A Zn atom (bonded to 4 O; 2.37 Å from the defect) at interstitial H (charge -1; as a hydroxyl; nearest metals Zn at 2.4 Å, Zn at 2.4 Å, Ga at 2.7 Å, In at 3.0 Å and Zn at 3.4 Å) in InGaZnO4 (amorphous, low density, 5.24 g/cm³) was studied in HSE06 on r²SCAN geometries (remark: such values missed their lab check; a learned potential made the glass; metals trap two of the electrons, and in HSE06 such forms are almost never as stable as charge +1; includes a lasting rearrangement of the glass), where its QCC C_Q for Zn-67 equals 14.6 MHz.